r²SCAN+rVV10 with HSE06 band edges predicts that β-Zr<sub>2</sub>N<sub>2</sub>S(0001) on orthorhombic BaCO<sub>3</sub>(001) has a valence band offset (Zr<sub>2</sub>N<sub>2</sub>S relative to BaCO<sub>3</sub>) of 1.86 eV and a conduction band offset (Zr<sub>2</sub>N<sub>2</sub>S relative to BaCO<sub>3</sub>) of -2.97 eV. r²SCAN+rVV10 with HSE06 band edges predicts that cubic Cs<sub>2</sub>PbCl<sub>6</sub>(100) on NaCl-type HoN(100) (remark: 4f levels left out) has a valence band offset (Cs<sub>2</sub>PbCl<sub>6</sub> relative to HoN) of -1.86 eV and a conduction band offset (Cs<sub>2</sub>PbCl<sub>6</sub> relative to HoN) of -0.26 eV. r²SCAN+rVV10 gives tetragonal AlGaAs<sub>2</sub>(100) [zincblende (110)] on tetragonal CuInSe<sub>2</sub>(110) (remark: not checked against measurements) a valence band offset (AlGaAs<sub>2</sub> relative to CuInSe<sub>2</sub>) of -0.28 eV and a conduction band offset (AlGaAs<sub>2</sub> relative to CuInSe<sub>2</sub>) of 1.07 eV. r²SCAN+rVV10 with HSE06 band edges gives PbFCl-type LaSF(001) on palmierite-type Ba<sub>3</sub>V<sub>2</sub>O<sub>8</sub>(0001) a valence band offset (LaSF relative to Ba<sub>3</sub>V<sub>2</sub>O<sub>8</sub>) of -0.70 eV and a conduction band offset (LaSF relative to Ba<sub>3</sub>V<sub>2</sub>O<sub>8</sub>) of -3.69 eV. r²SCAN+rVV10 with HSE06 band edges predicts that Pmc21 ScAlN2(010) [wurtzite (10-10)] on F-43m InP(110) has a valence band offset (ScAlN<sub>2</sub> relative to InP) of -1.69 eV and a conduction band offset (ScAlN<sub>2</sub> relative to InP) of 1.13 eV. r²SCAN+rVV10 with HSE06 band edges gives tetragonal SnO(001) on chalcopyrite-type CuPN<sub>2</sub>(101) a valence band offset (SnO relative to CuPN<sub>2</sub>) of 1.66 eV and a conduction band offset (SnO relative to CuPN<sub>2</sub>) of -1.39 eV. r²SCAN+rVV10 with HSE06 band edges gives P42/mnm SnO2(110) on Pnma AlO2H(100) a valence band offset (SnO<sub>2</sub> relative to AlO<sub>2</sub>H) of 0.02 eV and a conduction band offset (SnO<sub>2</sub> relative to AlO<sub>2</sub>H) of -4.98 eV. r²SCAN+rVV10 with HSE06 band edges gives trigonal SnSe<sub>2</sub>(0001) on cubic CsHgF<sub>3</sub>(100) a valence band offset (SnSe<sub>2</sub> relative to CsHgF<sub>3</sub>) of -0.20 eV and a conduction band offset (SnSe<sub>2</sub> relative to CsHgF<sub>3</sub>) of -1.27 eV. r²SCAN+rVV10 with dielectric-dependent hybrid r²SCAN band edges gives tetragonal InGaAs<sub>2</sub>(001) [zincblende (100)] on cubic CdS(100), fit 2 (remark: not checked against measurements) a valence band offset (InGaAs<sub>2</sub> relative to CdS) of 1.42 eV and a conduction band offset (InGaAs<sub>2</sub> relative to CdS) of -0.59 eV. r²SCAN+rVV10 with HSE06 band edges gives P-3m1 HfS2(0001) on Fm-3m ZrO2(111) a valence band offset (HfS<sub>2</sub> relative to ZrO<sub>2</sub>) of 0.51 eV and a conduction band offset (HfS<sub>2</sub> relative to ZrO<sub>2</sub>) of -2.63 eV. r²SCAN+rVV10 with HSE06 band edges predicts that Fd-3m Si(111) on P-3m1 PtS2(0001) has a valence band offset (Si relative to PtS<sub>2</sub>) of -0.51 eV and a conduction band offset (Si relative to PtS<sub>2</sub>) of -0.59 eV. r²SCAN+rVV10 gives cubic GaP(110) on tetragonal AlGaAs<sub>2</sub>(100) [zincblende (110)], fit 3 (remark: this method missed its lab check) a valence band offset (GaP relative to AlGaAs<sub>2</sub>) of -0.18 eV and a conduction band offset (GaP relative to AlGaAs<sub>2</sub>) of 0.22 eV.